compound & symmetry & system & functional & remark & result & expt. \\
\hline
Pb$_{6}$H$_{18}$F$_{2}$N$_{2}$Pd & #12 & - & rVV10 & - & E$_{form}$ 0.18 eV per atom & - \\
GeSeTe & - & sheet & rev-vdW-DF2 & - & work function Φ 5.23 eV & - \\
YZn2AlGa & P4/nmm & - & DFT (PBEsol) & - & electronic density of states near the Fermi level (within about 0.4 eV) 0.254 states/eV per atom; energy relative to the ordered Pma2 structure -31.02 meV/atom & - \\
NbPd$_{2}$ & #71 & biaxially strained by +2.4% in the (001) plane, cell otherwise fixed & r2SCAN meta-GGA & - & computed band gap 0.00 eV & - \\
ε-titanium monoxide & - & +0.75% isotropic strain within the (0001) plane & HSE06 hybrid DFT & - & electronic density of states near the Fermi level (within about 0.2 eV) 0.065 states/eV per atom; strain-induced change in total energy 1.826 meV/atom; mean in-plane normal stress in the tension-positive convention 3.757 GPa & - \\
Fe3Co3PdNi5 & Pmm2 & - & PET-OMat-S (machine-learned potential) & - & volume per atom 11.4 Å³ per atom & - \\
BiFe$_{2}$F$_{9}$ & #150 & - & PET-OMat-S (machine-learned potential) & not the ground state; doubtful: it relaxed to a cell whose proportions differ from the given one's by over 8% & C44 37.58 GPa; ν$_{H}$ 0.020; v$_{L}$ (polycrystal) 3.087 km/s; transverse acoustic velocity v$_{T}$ in polycrystalline form 2.160 km/s; θ$_{D}$ from elastic constants 275.5 K & - \\
CaYB$_{2}$O$_{6}$ & #148 & - & r2SCAN meta-GGA & doubtful: the average over energy may be far from the value at the Fermi level itself, and can even change the other way & electronic density of states near the Fermi level (within about 0.2 eV) 0.710 states/eV per atom & - \\
KFeF$_{6}$ & #148 & - & r2SCAN meta-GGA & - & energy at which optical absorption first reaches 10 per micrometre 2.608 eV; reflectance R at λ = 589 nm 15.95 %; refractive index at 589 nm 2.329; imaginary refractive index (589 nm) 0.017; refractive index at 193 nm 1.904; imaginary refractive index (193 nm) 1.017 & - \\
zircon-type yttrium orthovanadate & - & +2% isotropic strain within the (100) plane & HSE06 hybrid DFT & - & unit cell dimension c 6.395 Å; density 4.137 g/cm3; mean nearest-neighbour distance 1.802 Å; min. V–1NN distance 1.703 Å; longest V–X distance (X = first-shell neighbor) 1.710 Å; lattice strain Δd/d$_{0}$ of the (100) planes -1.097 % & unstrained YVO4 (I41/amd): density 4.22 g/cm³ (298 K); unstrained YVO4 (zircon, I41/amd): a = 7.133, c = 6.291 Å (single crystal) \\
Zn$_{5}$SeTe$_{4}$ & #82 & - & DFT (PBEsol) & - & reciprocal of the direction-averaged inverse hole effective mass 0.190 mₑ; Hill shear modulus 24.99 GPa; Hill Young's modulus E$_{H}$ 64.82 GPa; C11 80.99 GPa; C12 36.27 GPa & - \\
CaAg$_{5}$AlGa & #63 & - & r2SCAN meta-GGA & - & volume per atom 18.4 Å³ per atom & - \\
LaMnRuP$_{2}$ & #22 & - & vdW-DF2 & - & electronic density of states near the Fermi level (within about 0.4 eV) 0.598 states/eV per atom & - \\
Ag$_{4}$SnSb & #99 & - & DFT-LDA & - & E$_{form}$ 0.00 eV per atom & - \\
Mn$_{4}$CoNi$_{15}$ & #123 & - & MACE-MPA-0 (machine-learned potential) & - & Hill shear modulus 100.7 GPa; Hill Young's modulus E$_{H}$ 257.5 GPa; C11 287.8 GPa; C12 148.4 GPa; C13 147.2 GPa; C33 288.1 GPa & - \\
Hg3RbK2Bi2 & P3m1 & - & HSE06 hybrid DFT & - & computed band gap 0.00 eV & - \\